First-principles data

Compound; Space group; System; Theory; Remark; Result
InGa3Se4; Cm; sheet, 1 layer; LDA; doubtful: it includes the strain energy of another functional's geometry; formation energy per atom -0.5 eV per atom
TaPt3Ni; C2/c; (001) surface, 8.9 Å film; HSE12s; doubtful: it includes the strain energy of another functional's geometry; surface energy γ 2.2 J m-2
Co4 Pd1(11-20); R-3m; 8.9 Å film; r2SCAN; -; magnetic moment per atom 1.6 μB/atom
Co1 Pt1 Zn2; P4/mmm; -; r2SCAN; -; "lattice parameter a 3.836 angstrom; cell length c 3.621 angstrom"